[r2SCAN] Al3 Ga2 Sn1 Sr5 in P-6m2, #187, Mössbauer hyperfine parameters of 119Sn: δ(Sn) relative to CaSnO3 or SnO2 = 1.89 mm/s, quadrupole splitting (QS) at the Sn site = -0.03 mm/s
[r2SCAN] Na3 Np2 S6 U1 in C2/m, #12, Mössbauer hyperfine parameters of 237Np: isomer shift at Np nuclei (NpAl2 standard) = 24 mm/s
[r²SCAN+rVV10 shifted to the HSE06 gap] α-TeI: static refractive index n(0) = 3.21, clamped-ion dielectric permittivity ε(∞) = 10.3, index of refraction at 589 nm = 4.39, birefringence Δn at long wavelengths = 0.126, birefringence at 589 nm = 0.469, photon energy hν at the 1 per micron onset of direct absorption = 1.86 eV [experiment: electronic permittivity 12 (α)]
[r2SCAN] Fe1 Hf8 Sb5 Ti2 in I422, #97: mean net atomic charge of Hf from Bader analysis = 1.01 e, mean net atomic charge of Ti from Bader analysis = 0.87 e, mean net atomic charge of Fe from Bader analysis = -1.30 e, mean net atomic charge of Sb from Bader analysis = -1.71 e
[r2SCAN] Ba3Au2Al4 in C2/m: perceptual lightness L* = 76, a* = 0.00, b* value = 6, C* (CIELAB color) = 6
[r2SCAN] C7 Cr2 Sc5 in Cmmm, #65: nearest-neighbour spacing d(C–C) = 1.34 Å, Cr–C nearest-neighbor distance = 1.96 Å, Sc–C nearest-neighbor distance = 2.19 Å
[r²SCAN+U] Cr2 Cs1 O8 Sn1 in C2/m, #12: magnetization M = 0.08 Bohr magnetons per atom
[r²SCAN+U shifted to the HSE06 gap] F11 Fe6 O1 in Amm2, #38: refractive index at 589 nm for light polarized along a = 1.84, refractive index for 589 nm light polarised parallel to the b-axis = 1.62, c-axis refractive index at 589 nm = 1.69
[r2SCAN] Al1 B6 Sc2 in P6/mmm, #191: ⟨ε2^inter⟩ (800–2500 nm) = 24
[r2SCAN] Hf1 Ru3 Sc2 in P4/mmm, #123: V/N = 16.5 Å³/atom
[r2SCAN] Sc4AuZn3 in P4/mmm: mean net atomic charge of Sc from Bader analysis = 1.51 e, mean net atomic charge of Au from Bader analysis = -2.18 e, mean net atomic charge of Zn from Bader analysis = -1.29 e
[r²SCAN+rVV10] Cs2 S3 Sn1 in C2/m, #12: rate of change of the band gap with pressure = 62.5 meV/GPa, calculated dE_g/d ln V = -1.05 eV, calculated derivative of the smallest direct gap with respect to ln V = -1.05 eV, incompressibility K = 16.7 GPa